First-principles data

formula, symmetry, system, theory, remark, result
K2MnBAsO6, No. 4, -, r2SCAN+U, -, total magnetic moment per atom 0.0 μB per atom
Mg2Zr, P-3m1, -, DFT (PBEsol), -, shear modulus 18 GPa; tensile modulus 48 GPa
ZnNb35O36, No. 47, -, DFT (r2SCAN), -, enthalpy of formation -2.2 eV/atom
Zr2NbCTe, No. 63, -, DFT (PBEsol), -, shear modulus 74 GPa; tensile modulus 191 GPa
Rb4AsBr3, No. 4, -, r2SCAN+rVV10, -, crystal density 3.54 g cm⁻³; energy relative to the most stable decomposition products 32 meV per atom; E_coh per atom 2.95 eV/atom
Ni9Be2Ge4, I-42m, -, DFT (r2SCAN), -, shear modulus 57 GPa; tensile modulus 154 GPa
cadmium tin diphosphide chalcopyrite(100) surface, -, -, DFT (r2SCAN), -, γ_surf 0.7 J/m2
LaMn2Ni3(010) surface, No. 65, -, DFT (r2SCAN), -, γ_surf 1.5 J/m2
SnO(SO4), No. 15, (110) surface, DFT (r2SCAN), -, γ_surf 0.6 J/m2
NbTe2I2(001) surface, No. 12, -, r2SCAN+rVV10, -, ionization potential 5.0 eV
Ba5Ge2N6(001) surface, No. 12, -, r2SCAN+rVV10, perhaps lowered by a distortion, γ_surf 0.7 J/m2
Ti2InN MAX phase, -, -, DFT (r2SCAN), -, total magnetic moment per atom 0.0 μB per atom